Relaxed structures from a DFT study of an O vacancy near the interface of amorphous La2O3 on amorphous HfO2

They can include metastable forms and reference structures, such as a clean host or a free molecule. Learned potentials proposed many of the starting structures, and made any amorphous part.

A reaction's end (HHf40La36O133, charge +1), relaxed in r2SCAN:
210
Lattice="11 0 0 0 11 0 0 0 24.8596" pbc="T T T"
La 1.996 9.16 0.095
O 4.438 6.175 0.269
O 8.294 2.19 0.422
La 1.292 4.689 0.373
Hf 9.705 7.11 0.367
O 0.619 7.352 0.885
O 0.753 10.826 0.889
La 7.629 10.551 0.961
La 4.36 1.956 1.115
O 0.347 3.028 1.518
La 7.58 4.398 1.508
O 8.895 8.515 1.46
O 5.921 8.595 1.574
O 9.516 5.633 1.744
O 2.919 8.547 2.065
O 6.011 0.621 2.282
O 3.65 3.843 2.329
La 4.029 6.042 2.846
La 0.754 0.8 2.987
O 3.247 0.858 3.116
O 6.362 5.738 3.059
La 4.566 9.806 3.239
La 0.797 7.984 3.344
O 9.467 0.154 3.37
La 7.7 7.723 3.433
O 8.153 3.508 3.571
La 10.599 4.297 3.7
O 1.572 5.886 3.779
La 7.569 1.263 4.017
O 0.959 2.592 4.548
La 3.438 2.798 4.526
O 9.736 7.856 4.478
O 6.609 9.43 4.52
O 1.103 10.04 4.496
O 4.268 4.956 5.028
O 3.869 8.207 4.989
O 5.746 2.272 5.262
La 6.583 4.524 5.317
La 9.868 10.087 5.697
O 7.325 6.675 5.823
O 10.014 4.386 5.891
O 8.489 0.937 6.201
La 2.6 6.411 6.314
La 2.655 10.482 6.254
O 0.679 7.69 6.509
La 9.604 6.58 6.633
La 5.668 8.234 6.554
O 2.816 1.94 6.738
La 0.464 2.636 6.91
O 5.067 10.468 7.128
O 0.561 10.893 7.207
La 6.556 1.235 7.41
O 1.663 4.572 7.645
O 9.113 8.849 7.657
O 6.454 3.561 7.903
O 4.344 5.859 7.864
O 3.079 8.706 7.857
La 3.903 3.516 8.236
La 0.654 8.855 8.54
O 9.579 6.036 8.963
O 5.917 8.114 9.117
O 0.437 2.429 9.329
La 4.375 9.99 9.396
O 7.376 0.222 9.531
O 4.476 1.405 9.525
La 7.662 4.828 9.538
La 8.058 8.921 9.69
La 0.58 4.979 9.888
La 3.98 6.642 9.95
O 1.699 7.103 10.004
O 2.092 10.344 10.004
La 9.684 0.978 10.154
O 2.871 4.067 10.34
O 10.239 9.611 10.413
O 8.908 3.251 10.508
La 2.116 1.474 10.65
O 5.838 4.125 11.1
La 6.148 1.797 11.264
O 3.918 8.602 11.563
O 7.92 5.814 11.82
La 1.305 8.856 11.762
O 8.357 1.131 12.138
O 0.079 1.379 12.19
O 3.83 1.638 12.34
O 4.397 5.902 12.335
O 7.601 9.484 12.323
O 0.911 4.644 12.394
O 10.793 7.096 12.351
La 3.13 3.92 12.728
La 9.555 3.268 12.824
Hf 6.336 5.123 12.813
La 8.677 7.631 13.098
O 2.005 10.7 13.224
O 7.157 3.274 13.329
Hf 4.229 7.706 13.31
O 5.994 0.738 13.575
O 2.231 7.476 13.571
Hf 7.997 10.924 13.599
O 6.231 7.162 13.663
Hf 0.739 6.156 13.803
Hf 3.836 0.359 13.967
Hf 0.379 0.594 14.081
O 9.836 9.893 14.117
O 4.404 9.434 14.427
O 9.58 1.569 14.54
O 5.217 4.36 14.483
O 1.362 2.249 14.611
O 10.587 4.556 14.711
Hf 6.25 2.41 14.936
O 2.379 5.012 14.857
O 7.915 5.838 14.882
O 10.332 7.255 15.028
O 4.18 1.966 15.059
O 7.651 8.925 15.449
O 4.443 7.037 15.464
O 7.472 0.753 15.64
Hf 6.54 7.1 15.728
Hf 1.124 3.674 15.947
O 2.708 10.855 15.908
O 8.062 3.316 16.071
Hf 4.092 4.901 16.084
Hf 9.726 8.935 16.062
O 10.965 0.027 16.172
Hf 9.431 5.451 16.168
Hf 3.924 9.086 16.41
O 5.109 10.998 16.505
Hf 9.273 1.458 16.595
O 5.469 2.953 16.872
O 2.917 3.432 16.852
O 0.435 5.655 16.875
Hf 6.812 10.213 17.015
O 10.654 2.924 17.144
O 8.769 7.205 17.089
Hf 3.758 1.518 17.162
O 5.952 5.537 17.187
O 2.194 8.364 17.188
O 5.733 8.414 17.221
O 8.79 10.487 17.422
Hf 1.427 10.366 17.546
O 3.364 6.037 17.625
Hf 7.087 3.721 17.801
O 10.825 8.998 17.768
H 7.793 1.824 17.906
O 1.817 1.402 18.001
O 8.764 4.882 18.067
Hf 1.453 6.594 18.287
O 3.457 10.3 18.268
O 9.89 1.157 19.043
O 1.424 4.479 18.996
Hf 4.848 6.246 18.965
O 6.283 10.317 18.983
O 4.596 1.662 19.137
Hf 0.557 2.64 19.166
Hf 8.92 6.543 19.192
O 8.481 8.53 19.237
Hf 9.803 10.076 19.313
O 6.869 6.499 19.628
O 10.897 6.943 19.637
O 0.842 10.491 19.574
O 7.103 3.147 19.73
O 4.534 4.517 19.801
Hf 4.473 10.763 19.93
O 2.766 6.604 20.059
O 4.795 7.945 20.07
Hf 6.695 8.614 20.172
O 9.99 3.298 20.403
Hf 8.514 1.846 20.581
O 1.736 2.589 20.823
Hf 5.286 2.792 20.782
Hf 2.459 4.657 20.807
O 8.523 10.772 20.867
O 3.13 9.633 21.089
O 10.357 9.091 21.221
O 9.099 5.869 21.298
O 5.743 9.946 21.407
O 0.69 5.211 21.508
Hf 1.214 9.959 21.45
O 4.156 1.043 21.641
O 6.725 1.686 21.74
Hf 3.633 7.656 21.839
O 7.598 7.943 21.809
Hf 10.855 7.029 21.937
O 3.762 3.488 21.997
Hf 10.173 4.07 22.343
O 6.161 4.249 22.254
O 1.567 8.123 22.415
O 9.131 2.189 22.497
Hf 7.389 5.946 22.508
O 3.026 5.84 22.557
Hf 8.603 9.544 22.592
O 1.101 0.429 22.691
O 5.41 6.697 22.676
Hf 2.503 2.009 22.808
Hf 5.043 10.73 23.137
O 0.691 3.118 23.385
O 8.423 4.402 23.447
O 9.765 8.086 23.394
Hf 7.259 2.581 23.581
Hf 4.54 4.786 23.581
O 4.14 8.839 23.628
O 10.662 5.745 23.675
O 6.737 9.445 23.834
O 9.102 10.742 24.008
O 3.391 0.588 24.111
O 6.074 0.987 24.262
O 3.116 3.394 24.344
O 7.445 6.639 24.455
La 10.509 1.437 24.617
Hf 5.71 7.756 24.65
O 5.875 3.656 24.763

A reaction's end (HHf40La36O133, charge +1), relaxed in r2SCAN:
210
Lattice="11 0 0 0 11 0 0 0 24.8596" pbc="T T T"
La 2.02 9.151 0.097
O 4.464 6.158 0.286
O 8.313 2.165 0.404
La 1.291 4.68 0.357
Hf 9.712 7.099 0.364
O 0.632 7.341 0.871
O 0.763 10.808 0.902
La 7.645 10.544 0.953
La 4.379 1.946 1.117
O 0.353 3.016 1.52
La 7.599 4.376 1.491
O 8.921 8.506 1.471
O 5.94 8.583 1.579
O 9.532 5.624 1.747
O 2.932 8.525 2.07
O 6.022 0.608 2.278
O 3.67 3.828 2.345
La 4.04 6.031 2.841
La 0.76 0.797 2.991
O 3.254 0.845 3.143
O 6.376 5.726 3.053
La 4.576 9.795 3.237
La 0.782 7.984 3.312
O 9.478 0.143 3.394
La 7.709 7.713 3.434
O 8.162 3.487 3.558
La 10.604 4.294 3.695
O 1.576 5.9 3.79
La 7.566 1.247 4.024
La 3.439 2.799 4.532
O 9.744 7.843 4.492
O 6.62 9.427 4.519
O 1.103 10.023 4.497
O 0.958 2.589 4.558
O 4.271 4.952 5.037
O 3.882 8.223 5.005
O 5.748 2.259 5.267
La 6.594 4.52 5.302
La 9.872 10.083 5.69
O 7.322 6.676 5.828
O 9.999 4.385 5.884
O 8.489 0.934 6.215
La 2.671 10.517 6.239
La 2.593 6.432 6.296
La 9.597 6.575 6.648
O 0.667 7.676 6.56
La 5.675 8.249 6.557
O 2.804 1.962 6.766
La 0.435 2.648 6.917
O 5.094 10.494 7.133
O 0.564 10.928 7.195
La 6.566 1.256 7.425
O 1.65 4.591 7.639
O 9.118 8.842 7.662
O 6.432 3.612 7.841
O 4.327 5.905 7.861
O 3.067 8.791 7.854
La 3.909 3.55 8.21
La 0.664 8.913 8.535
O 9.522 5.974 8.988
O 5.901 8.115 9.126
O 0.298 2.507 9.36
La 4.38 10.048 9.407
O 4.509 1.458 9.511
La 7.577 4.817 9.515
O 7.341 0.178 9.569
La 8.043 8.899 9.683
La 0.621 5.055 9.852
La 3.994 6.684 9.954
O 1.712 7.152 9.979
O 2.083 10.416 10.015
La 9.636 0.945 10.197
O 2.846 4.059 10.311
O 10.225 9.617 10.429
O 8.495 3.028 10.5
La 2.081 1.559 10.601
O 5.775 4.174 11.105
La 6.201 1.829 11.263
O 3.912 8.645 11.547
La 1.306 8.903 11.763
O 8.014 5.644 11.906
O 0.029 1.499 12.184
O 8.378 1.04 12.292
O 3.755 1.647 12.33
O 4.372 5.934 12.339
O 10.804 7.125 12.324
O 7.507 9.361 12.267
O 0.91 4.68 12.365
La 9.49 3.348 12.733
La 3.127 3.93 12.719
Hf 6.307 5.116 12.833
La 8.691 7.564 13.08
O 7.116 3.244 13.322
Hf 4.235 7.748 13.297
O 1.884 10.714 13.273
O 2.239 7.514 13.548
O 5.918 0.714 13.589
O 6.228 7.148 13.644
Hf 7.818 10.751 13.601
Hf 0.762 6.184 13.778
Hf 3.706 0.401 13.975
Hf 0.264 0.691 14.06
O 9.769 10.026 14.098
O 4.367 9.495 14.397
O 5.203 4.36 14.482
O 1.498 2.227 14.573
O 9.75 1.941 14.734
O 10.595 4.617 14.691
O 2.368 5.048 14.834
Hf 6.195 2.352 14.928
O 7.951 5.9 14.867
O 10.363 7.331 15.006
O 4.173 1.995 15.065
H 8.787 2.969 15.28
O 4.43 7.1 15.44
O 7.654 8.999 15.386
O 7.58 0.804 15.629
Hf 6.549 7.126 15.729
O 8.134 3.411 15.92
Hf 1.121 3.648 15.874
O 2.75 10.889 15.943
Hf 9.753 9.014 16.041
Hf 4.077 4.972 16.066
Hf 9.48 5.579 16.161
O 0.003 10.95 16.151
Hf 3.952 9.118 16.396
O 5.157 0.068 16.497
Hf 9.329 1.428 16.798
O 2.927 3.46 16.822
O 5.576 2.918 16.889
O 0.453 5.687 16.884
Hf 6.834 10.268 17.027
O 5.923 5.616 17.114
O 8.758 7.28 17.072
Hf 3.784 1.546 17.173
O 10.744 2.915 17.185
O 2.233 8.378 17.177
O 5.771 8.472 17.183
O 8.815 10.454 17.457
O 3.374 6.058 17.645
Hf 1.464 10.35 17.555
O 10.855 8.973 17.761
Hf 7.224 3.563 17.857
O 1.868 1.385 18.035
O 8.774 4.904 18.005
Hf 1.473 6.609 18.307
O 3.509 10.285 18.268
Hf 4.91 6.2 18.942
O 9.994 1.091 19.009
O 1.461 4.502 19.014
O 6.3 10.301 18.997
O 4.621 1.663 19.15
Hf 0.621 2.658 19.162
Hf 8.933 6.519 19.2
O 8.515 8.497 19.275
Hf 9.865 10.008 19.336
O 6.901 6.48 19.627
O 0.906 10.417 19.587
O 10.902 6.942 19.656
O 7.112 3.167 19.761
O 4.522 4.511 19.825
Hf 4.498 10.757 19.934
O 2.746 6.62 20.101
O 4.823 7.898 20.055
Hf 6.71 8.595 20.172
O 10.018 3.264 20.373
Hf 8.539 1.815 20.506
O 1.776 2.594 20.838
Hf 5.291 2.779 20.8
Hf 2.485 4.664 20.829
O 8.558 10.753 20.848
O 3.171 9.615 21.111
O 10.388 9.083 21.246
O 9.11 5.84 21.292
O 5.76 9.919 21.412
O 0.696 5.192 21.514
Hf 1.255 9.937 21.474
O 4.17 1.032 21.653
O 6.745 1.654 21.712
Hf 3.655 7.631 21.832
O 7.606 7.923 21.817
Hf 10.876 7.01 21.944
O 3.788 3.481 22.024
Hf 10.178 4.043 22.326
O 6.187 4.226 22.263
O 1.587 8.107 22.437
O 9.143 2.175 22.465
Hf 7.409 5.928 22.517
O 3.038 5.827 22.585
Hf 8.616 9.532 22.583
O 1.126 0.42 22.699
O 5.428 6.67 22.686
Hf 2.52 2.002 22.818
Hf 5.056 10.709 23.139
O 0.702 3.105 23.383
O 9.762 8.061 23.389
O 8.443 4.381 23.453
Hf 7.285 2.557 23.55
Hf 4.562 4.769 23.597
O 4.161 8.82 23.642
O 10.667 5.726 23.676
O 6.756 9.43 23.839
O 9.125 10.719 24.003
O 3.408 0.571 24.124
O 6.093 0.972 24.251
O 3.126 3.381 24.361
O 7.465 6.62 24.466
La 10.525 1.42 24.608
Hf 5.728 7.742 24.656
O 5.892 3.63 24.763

A reaction's end (HHf40La36O133, charge +1), relaxed in r2SCAN:
210
Lattice="11 0 0 0 11 0 0 0 24.8596" pbc="T T T"
La 1.997 9.161 0.095
O 4.44 6.174 0.27
O 8.295 2.19 0.422
La 1.293 4.689 0.374
Hf 9.706 7.11 0.367
O 0.62 7.352 0.884
O 0.752 10.825 0.893
La 7.629 10.551 0.962
La 4.36 1.958 1.116
O 0.348 3.027 1.519
La 7.58 4.398 1.509
O 8.898 8.514 1.463
O 5.922 8.595 1.574
O 9.517 5.633 1.744
O 2.918 8.549 2.066
O 6.01 0.622 2.281
O 3.647 3.845 2.33
La 4.028 6.044 2.846
La 0.752 0.801 2.99
O 3.245 0.859 3.12
O 6.361 5.739 3.058
La 4.565 9.807 3.24
La 0.792 7.988 3.34
O 9.467 0.154 3.377
La 7.7 7.724 3.436
O 8.153 3.508 3.571
La 10.598 4.299 3.7
O 1.57 5.892 3.78
La 7.566 1.263 4.019
La 3.435 2.801 4.527
O 9.737 7.857 4.483
O 6.609 9.433 4.519
O 1.101 10.041 4.501
O 0.956 2.593 4.552
O 4.265 4.956 5.03
O 3.873 8.208 4.989
O 5.742 2.27 5.261
La 6.581 4.525 5.32
La 9.867 10.089 5.7
O 7.323 6.679 5.826
O 10.014 4.389 5.89
O 8.486 0.938 6.205
La 2.599 6.419 6.312
La 2.656 10.496 6.255
O 0.675 7.689 6.521
La 9.602 6.581 6.64
La 5.667 8.239 6.556
O 2.812 1.949 6.745
La 0.458 2.647 6.916
O 5.071 10.476 7.127
O 0.557 10.906 7.211
La 6.554 1.242 7.414
O 1.664 4.58 7.645
O 9.117 8.847 7.663
O 6.445 3.578 7.877
O 4.344 5.876 7.861
O 3.077 8.731 7.854
La 3.907 3.527 8.231
La 0.657 8.87 8.54
O 9.575 6.01 8.969
O 5.912 8.117 9.121
O 0.402 2.458 9.345
La 4.378 10.008 9.4
O 7.367 0.205 9.535
O 4.493 1.419 9.515
La 7.642 4.823 9.532
La 8.054 8.916 9.695
La 0.601 5.004 9.887
La 3.995 6.653 9.953
O 1.712 7.117 9.998
O 2.091 10.363 10.007
La 9.679 0.966 10.153
O 2.871 4.068 10.335
O 10.239 9.601 10.419
O 8.768 3.169 10.507
La 2.11 1.495 10.642
O 5.821 4.14 11.1
La 6.179 1.809 11.259
O 3.921 8.61 11.565
O 7.942 5.781 11.833
La 1.31 8.86 11.763
O 8.367 1.098 12.155
O 0.078 1.388 12.186
O 3.823 1.637 12.333
O 4.396 5.908 12.338
O 10.803 7.091 12.344
O 7.59 9.457 12.324
O 0.917 4.643 12.39
La 3.139 3.92 12.725
La 9.541 3.259 12.816
Hf 6.335 5.122 12.816
La 8.686 7.614 13.095
O 1.999 10.696 13.229
O 7.152 3.265 13.322
Hf 4.231 7.71 13.312
O 5.989 0.733 13.571
O 2.234 7.477 13.572
Hf 7.981 10.893 13.603
O 6.235 7.158 13.66
Hf 0.745 6.152 13.8
Hf 3.831 0.362 13.959
Hf 0.373 0.598 14.078
O 9.833 9.894 14.117
O 4.407 9.439 14.428
O 9.591 1.588 14.548
O 5.22 4.357 14.482
O 1.374 2.243 14.608
O 10.586 4.553 14.704
Hf 6.25 2.402 14.934
O 2.382 5.01 14.854
O 7.916 5.835 14.883
O 10.335 7.253 15.023
O 4.183 1.963 15.057
O 7.652 8.926 15.445
O 4.448 7.039 15.463
O 7.476 0.75 15.637
Hf 6.543 7.1 15.727
Hf 1.125 3.669 15.938
O 2.713 10.856 15.913
O 8.061 3.315 16.071
Hf 4.095 4.898 16.083
Hf 9.728 8.933 16.061
O 10.968 0.025 16.17
Hf 9.434 5.446 16.166
Hf 3.927 9.089 16.41
O 5.115 0.002 16.512
Hf 9.276 1.46 16.595
O 2.916 3.43 16.85
O 5.468 2.954 16.869
O 0.437 5.654 16.871
Hf 6.815 10.213 17.019
O 10.657 2.925 17.143
O 8.77 7.204 17.085
Hf 3.758 1.516 17.161
O 5.954 5.536 17.186
O 2.197 8.364 17.186
O 5.737 8.415 17.221
O 8.793 10.486 17.421
Hf 1.429 10.364 17.545
O 3.366 6.036 17.623
Hf 7.087 3.72 17.799
O 10.827 8.996 17.766
H 7.789 1.82 17.902
O 1.818 1.401 18.002
O 8.765 4.881 18.065
Hf 1.454 6.592 18.284
O 3.458 10.298 18.27
O 9.891 1.157 19.042
O 1.425 4.48 18.996
Hf 4.849 6.246 18.964
O 6.285 10.317 18.986
O 4.597 1.662 19.137
Hf 0.558 2.641 19.164
Hf 8.922 6.543 19.19
O 8.482 8.529 19.236
Hf 9.804 10.076 19.312
O 6.87 6.499 19.628
O 10.898 6.942 19.634
O 0.843 10.49 19.574
O 7.105 3.145 19.728
O 4.536 4.517 19.8
Hf 4.475 10.763 19.931
O 2.768 6.604 20.057
O 4.797 7.945 20.07
Hf 6.697 8.613 20.173
O 9.992 3.298 20.402
Hf 8.516 1.846 20.58
O 1.736 2.589 20.823
Hf 5.287 2.791 20.781
Hf 2.46 4.658 20.807
O 8.525 10.772 20.867
O 3.131 9.634 21.091
O 10.358 9.09 21.22
O 9.101 5.869 21.297
O 5.744 9.945 21.409
Hf 1.215 9.959 21.45
O 0.691 5.211 21.508
O 4.157 1.043 21.642
O 6.726 1.686 21.74
Hf 3.635 7.657 21.839
O 7.6 7.943 21.81
Hf 10.856 7.029 21.936
O 3.764 3.488 21.996
Hf 10.174 4.069 22.343
O 6.162 4.249 22.254
O 1.568 8.122 22.414
O 9.132 2.189 22.497
Hf 7.391 5.945 22.508
O 3.028 5.84 22.556
Hf 8.605 9.545 22.592
O 1.102 0.429 22.691
O 5.411 6.697 22.676
Hf 2.504 2.009 22.807
Hf 5.043 10.73 23.137
O 0.692 3.118 23.386
O 8.424 4.401 23.447
O 9.767 8.087 23.394
Hf 7.26 2.581 23.581
Hf 4.541 4.786 23.581
O 4.141 8.838 23.629
O 10.662 5.745 23.675
O 6.738 9.445 23.835
O 9.103 10.742 24.01
O 3.391 0.588 24.112
O 6.075 0.987 24.263
O 3.117 3.394 24.343
O 7.447 6.639 24.455
La 10.51 1.437 24.618
Hf 5.712 7.755 24.651
O 5.875 3.655 24.763

A reaction's end (HHf40La36O133, charge +1), relaxed in r2SCAN:
210
Lattice="11 0 0 0 11 0 0 0 24.8596" pbc="T T T"
La 1.99 9.146 0.097
O 4.46 6.163 0.27
O 8.294 2.171 0.434
La 1.283 4.678 0.377
Hf 9.714 7.103 0.362
O 0.633 7.323 0.884
O 0.747 10.81 0.899
La 7.64 10.542 0.982
La 4.356 1.953 1.131
O 0.335 3.021 1.521
La 7.594 4.392 1.492
O 8.91 8.506 1.464
O 5.929 8.592 1.571
O 9.529 5.628 1.744
O 2.917 8.534 2.07
O 6.006 0.613 2.293
O 3.602 3.848 2.324
La 4.019 6.032 2.833
La 0.741 0.799 2.99
O 6.353 5.729 3.045
O 3.237 0.854 3.124
La 4.56 9.804 3.241
O 9.447 0.149 3.347
La 0.781 7.989 3.336
La 7.69 7.714 3.428
O 8.157 3.517 3.567
La 10.594 4.3 3.707
O 1.559 5.901 3.81
La 7.566 1.278 4.008
La 3.426 2.794 4.533
O 9.723 7.858 4.474
O 6.596 9.415 4.519
O 1.074 10.042 4.495
O 0.948 2.59 4.551
O 4.257 4.96 5.014
O 3.835 8.249 5.019
O 5.737 2.277 5.25
La 6.571 4.529 5.309
La 9.846 10.085 5.701
O 7.315 6.674 5.819
O 10.007 4.387 5.897
O 8.47 0.937 6.191
La 2.577 6.414 6.294
La 2.631 10.459 6.254
O 0.667 7.719 6.506
La 9.599 6.589 6.617
La 5.66 8.243 6.558
O 2.81 1.946 6.738
La 0.467 2.636 6.914
O 5.031 10.482 7.121
O 0.532 10.895 7.21
La 6.538 1.235 7.394
O 1.661 4.58 7.638
O 9.077 8.851 7.665
O 4.345 5.883 7.837
O 6.453 3.557 7.888
O 3.05 8.711 7.893
La 3.894 3.537 8.236
La 0.619 8.858 8.55
O 9.602 6.055 8.936
O 5.883 8.171 9.085
O 0.444 2.426 9.333
La 4.344 10.028 9.395
O 7.372 0.263 9.537
O 4.452 1.432 9.542
La 7.691 4.833 9.496
La 8.026 8.899 9.713
La 0.55 4.984 9.897
La 3.957 6.702 9.904
O 1.669 7.128 10.021
O 2.048 10.366 10.024
La 9.674 0.982 10.147
O 2.872 4.125 10.324
O 10.197 9.609 10.428
O 9.011 3.35 10.554
La 2.093 1.487 10.682
O 5.843 4.148 11.05
La 6.145 1.825 11.245
O 7.75 6.107 11.606
O 3.904 8.663 11.565
La 1.286 8.856 11.768
O 8.36 1.176 12.132
O 0.061 1.323 12.188
O 4.424 5.972 12.277
O 10.779 7.055 12.346
O 7.548 9.541 12.337
O 3.814 1.698 12.364
O 0.908 4.607 12.395
La 3.162 3.997 12.666
Hf 6.356 5.225 12.706
La 9.644 3.208 12.869
La 8.683 7.7 13.099
O 7.227 3.419 13.258
Hf 4.241 7.756 13.302
O 2.018 10.689 13.262
O 2.248 7.449 13.543
O 6.029 0.872 13.556
Hf 7.992 10.977 13.594
O 6.232 7.191 13.67
Hf 0.744 6.143 13.803
Hf 3.837 0.388 13.963
O 9.793 9.857 14.029
Hf 0.341 0.513 14.103
O 5.213 4.41 14.422
O 4.48 9.488 14.416
O 9.52 1.451 14.641
O 1.307 2.181 14.652
O 10.609 4.534 14.722
O 7.967 5.876 14.84
Hf 6.276 2.629 14.86
O 2.392 4.984 14.858
O 10.396 7.253 15.017
O 4.266 1.935 15.112
O 4.444 7.099 15.461
O 7.71 8.876 15.544
O 7.332 0.783 15.671
Hf 6.561 7.077 15.72
H 6.346 0.499 15.876
Hf 1.147 3.646 15.947
O 8.06 3.37 16.015
Hf 9.85 8.925 16.035
O 0.235 10.585 15.995
O 2.89 10.875 15.96
Hf 4.108 4.885 16.1
Hf 9.42 5.383 16.177
Hf 4.01 9.073 16.411
O 5.321 10.909 16.612
Hf 9.155 1.604 16.793
O 5.481 3.032 16.854
O 2.939 3.396 16.851
O 0.431 5.62 16.887
O 5.945 5.578 17.129
O 8.855 7.143 17.106
Hf 3.806 1.497 17.171
O 10.668 2.924 17.164
O 2.272 8.344 17.194
O 5.761 8.315 17.326
Hf 6.952 10.002 17.271
O 8.906 10.534 17.337
O 3.354 5.993 17.624
Hf 1.5 10.288 17.576
O 10.865 8.924 17.847
Hf 7.12 3.612 17.889
O 1.841 1.36 17.968
O 8.746 4.848 18.096
Hf 1.443 6.573 18.293
O 3.527 10.278 18.284
Hf 4.878 6.219 18.93
O 9.896 1.135 18.965
O 1.437 4.447 19.002
Hf 8.903 6.551 19.142
O 8.366 8.593 19.104
O 6.288 10.284 19.121
O 4.632 1.648 19.154
Hf 0.602 2.603 19.174
Hf 9.824 10.056 19.301
O 10.864 6.888 19.645
O 0.849 10.519 19.591
O 6.881 6.473 19.659
O 7.099 3.161 19.816
O 4.538 4.509 19.811
Hf 4.469 10.748 19.98
O 2.729 6.593 20.061
O 4.784 7.888 20.073
Hf 6.672 8.546 20.249
O 10.032 3.227 20.408
Hf 8.51 1.826 20.538
O 1.77 2.554 20.824
Hf 5.281 2.772 20.814
Hf 2.473 4.648 20.809
O 8.566 10.763 20.869
O 3.106 9.602 21.073
O 10.355 9.045 21.173
O 9.103 5.804 21.315
O 0.701 5.177 21.523
Hf 1.203 9.932 21.459
O 5.687 9.858 21.467
O 4.145 1.016 21.672
O 6.709 1.623 21.752
Hf 3.634 7.641 21.843
O 7.682 7.906 21.812
Hf 10.851 6.992 21.927
O 3.761 3.473 22.015
Hf 10.16 4.043 22.34
O 6.164 4.214 22.278
O 1.563 8.096 22.414
O 9.11 2.183 22.492
Hf 7.406 5.902 22.52
O 3.045 5.829 22.559
Hf 8.631 9.541 22.605
O 1.104 0.398 22.707
O 5.438 6.694 22.672
Hf 2.495 1.994 22.823
Hf 5.043 10.72 23.175
O 0.691 3.096 23.385
O 9.827 8.115 23.405
O 8.42 4.373 23.485
Hf 7.263 2.547 23.583
Hf 4.544 4.766 23.598
O 4.139 8.824 23.649
O 10.645 5.73 23.673
O 6.764 9.428 23.833
O 9.103 10.745 24.018
O 3.389 0.578 24.139
O 6.078 0.968 24.297
O 3.114 3.385 24.354
O 7.473 6.634 24.456
La 10.508 1.431 24.629
Hf 5.729 7.746 24.648
O 5.873 3.635 24.778
